First-principles data

Formula; Space group; Case; Method; Remark; Result
orthorhombic dicadmium stannate; -; thallium substitutional on cadmium (Tl_Cd), 1 in 8; HSE06; doubtful: it includes the strain energy of another functional's geometry; substitution energy E_sub 1.94 eV
Sc8C2N3; C2/m, #12; -; r2SCAN; -; theoretical E_gap 0.00 eV
FeCo4Ni3B4; Amm2; Cu substituting for Ni (next to 4 B, 6 Co, 1 Fe and 4 Ni), 1 in 9; PBEsol; doubtful; "unit-cell edge length a 7.047 Å; lattice constant b 4.158 Å; lattice constant c 6.946 Å; doped-site bond distance d_avg, averaged over the 15 nearest neighbours 2.453 Å; relative variation of the volume per atom 0.249 %"
Ca2KO6I; R3, #146; -; r2SCAN; -; "unit-cell edge length a 5.796 Å; lattice constant c 15.37 Å"
Rh5Ge3; -; (100)-oriented slab, about 14 Å thick, with Pt for the outermost Rh; optPBE-vdW; -; density of states within about 0.2 eV of the Fermi energy 0.628 states/eV per atom
Cu3SbTe4; I-42m, #121; -; HISS; -; theoretical E_gap 0.00 eV
trizirconium tetranitride; R-3m, #166; neutral zirconium-site vacancy (V_Zr) (6-fold site), 28-atom cell; r2SCAN; -; "mean radial displacement of the defect's first coordination shell (positive outward) 0.231 Å; largest displacement of a host atom 0.231 Å"
Ru2AuAl3; P4/mmm; (110) surface, 8.7 Å film; SevenNet-0 (machine-learned potential); -; surface energy σ 1.44 J/m2